{"formula": "ordered Hf0.5Zr0.5O2", "sg": "Pc", "case": "La_Hf–F_O center, ordered alloy, lowest-energy configuration for each charge state", "xc": "r²SCAN", "remark": "not checked against measurements", "trace of the relaxation volume tensor for q = -1, EF at the VBM [Å³]": 16.6, "relaxation volume ΔV_rel of the -1 charge state, Fermi energy at the conduction band edge [Å³]": 14.5}
{"formula": "wurtzite AlN", "case": "S_N–Ca_Al center, ground-state structure at each charge state q", "xc": "HSE", "remark": "the pair may not be bound; not checked against measurements", "trace of the relaxation volume tensor for q = +2, EF at the VBM [Å³]": 24.3, "relaxation volume ΔV_rel of the +2 charge state, Fermi energy at the conduction band edge [Å³]": 38.3, "rate of change of the formation energy with equibiaxial tensile strain in (001), charge +2, Fermi level at the top of the valence band [meV/%]": -336, "rate of change of the formation energy with uniaxial-stress tensile strain along [100], q = +2, Fermi energy at the valence band edge, lowest value over orientations [meV/%]": -120, "max ∂E_form/∂ε for [100] uniaxial stress, tension positive, maximum taken over orientations, charge state q = +2, εF = VBM [meV/%]": -119}
{"formula": "rutile O2Sn", "sg": "P4_2/mnm", "case": "Sb_Sn–Ga_Sn center, ground-state structure at each charge state q", "xc": "HSEsol", "remark": "the pair may not be bound; not checked against measurements", "trace of the relaxation volume tensor for q = +2, EF at the VBM [Å³]": -4.6, "relaxation volume ΔV_rel of the +2 charge state, Fermi energy at the conduction band edge [Å³]": 12.5}
{"formula": "rutile GeO2", "sg": "P4_2/mnm", "case": "N_O–Al_Ge center, ground-state structure at each charge state q", "xc": "r²SCAN", "remark": "depends on the cell's size; not checked against measurements", "trace of the relaxation volume tensor for q = +4, EF at the VBM [Å³]": 15.9, "relaxation volume ΔV_rel of the +4 charge state, Fermi energy at the conduction band edge [Å³]": 48.8, "rate of change of the formation energy with equibiaxial tensile strain in (001), charge +4, Fermi level at the top of the valence band [meV/%]": -377, "rate of change of the formation energy with uniaxial-stress tensile strain along [100], q = +4, Fermi energy at the valence band edge, lowest value over orientations [meV/%]": -157, "max ∂E_form/∂ε for [100] uniaxial stress, tension positive, maximum taken over orientations, charge state q = +4, εF = VBM [meV/%]": -43}
{"formula": "CuAu-I ordered In0.5Ga0.5As", "case": "point defect Ag_Ga, ordered alloy, lowest-energy configuration for each charge state", "xc": "DD-r²SCAN", "remark": "the spin is unsure; not checked against measurements", "relaxation volume in charge state 0 [Å³]": 4.7, "dE_f/dε for biaxial strain in the (001) plane, tension positive, q = 0 [meV/%]": -131, "formation-energy slope versus tensile strain under uniaxial stress along [100] of the tetragonal cell, q = 0 [meV/%]": -64}
{"formula": "cubic CaF2", "sg": "Fm-3m", "case": "point defect Ga_i, lowest-energy structure on the migration pathway", "xc": "GGA-PBEsol", "remark": "depends on the cell's size; not checked against measurements", "trace of the relaxation volume tensor for q = +3, EF at the VBM [Å³]": 32.7, "relaxation volume ΔV_rel of the +3 charge state, Fermi energy at the conduction band edge [Å³]": 65.2}
{"formula": "baddeleyite (O2Zr)", "case": "Si_Zr–C_O center, ground-state structure at each charge state q", "xc": "DD-r²SCAN", "remark": "not checked against measurements", "trace of the relaxation volume tensor for q = +3, EF at the VBM [Å³]": -1.0, "relaxation volume ΔV_rel of the +3 charge state, Fermi energy at the conduction band edge [Å³]": -0.1}
{"formula": "β-Ga2O3", "case": "Zn_Ga–N_O center, ground-state structure at each charge state q", "xc": "HSE", "remark": "the pair may not be bound; not checked against measurements", "trace of the relaxation volume tensor for q = -1, EF at the VBM [Å³]": 6.1, "relaxation volume ΔV_rel of the -1 charge state, Fermi energy at the conduction band edge [Å³]": -1.3}
{"formula": "cubic O3Y2", "case": "Vac_O–Al_Y center, ground-state structure at each charge state q", "xc": "r²SCAN", "remark": "not checked against measurements", "trace of the relaxation volume tensor for q = +2, EF at the VBM [Å³]": -12.2, "relaxation volume ΔV_rel of the +2 charge state, Fermi energy at the conduction band edge [Å³]": -3.5, "(dE_f/dε_∥)_min over orientations, (001) biaxial strain, tension positive, q = +2, EF = E_VBM [meV/%]": 108, "largest (most positive) strain derivative of the formation energy among defect orientations, (001) biaxial tension, charge state +2, Fermi level at the valence band maximum [meV/%]": 117, "rate of change of the formation energy with uniaxial-stress tensile strain along [110], q = +2, Fermi energy at the valence band edge, lowest value over orientations [meV/%]": 3, "max ∂E_form/∂ε for [110] uniaxial stress, tension positive, maximum taken over orientations, charge state q = +2, εF = VBM [meV/%]": 91}
{"formula": "alpha-Al2O3", "sg": "R-3c", "case": "Zn on Al's site next to Zr on Al's site, in its lowest form at each charge", "xc": "DD-r²SCAN", "remark": "not checked against measurements", "trace of the relaxation volume tensor for q = -1, EF at the VBM [Å³]": 17.9, "relaxation volume ΔV_rel of the -1 charge state, Fermi energy at the conduction band edge [Å³]": 9.8}
{"formula": "4H-CSi", "case": "C_i–Mg_Si center, ground-state structure at each charge state q", "xc": "DD-r²SCAN", "remark": "not checked against measurements", "relaxation volume in charge state 0 [Å³]": 17.4, "dE_f/dε for biaxial strain in the (001) plane, tension positive, q = 0 [meV/%]": -463, "lowest slope of formation energy vs. tensile strain among defect orientations, uniaxial stress along [100], charge 0 [meV/%]": -291, "strain sensitivity of the defect formation energy under [100] uniaxial tensile stress, signed maximum over orientations (q = 0) [meV/%]": -120}
{"formula": "BN", "sg": "F-43m", "case": "C on B's site next to C on B's site, in its lowest form at each charge", "xc": "HSE", "remark": "not checked against measurements", "relaxation volume in charge state 0 [Å³]": 2.4, "lowest (most negative or least positive) strain derivative of the formation energy among defect orientations, (001) biaxial tension, q = 0 [meV/%]": -135, "max. slope of formation energy vs. (001) biaxial tensile strain across orientational variants of the defect, charge 0 [meV/%]": -13, "lowest slope of formation energy vs. tensile strain among defect orientations, uniaxial stress along [110], charge 0 [meV/%]": -96, "strain sensitivity of the defect formation energy under [110] uniaxial tensile stress, signed maximum over orientations (q = 0) [meV/%]": 83}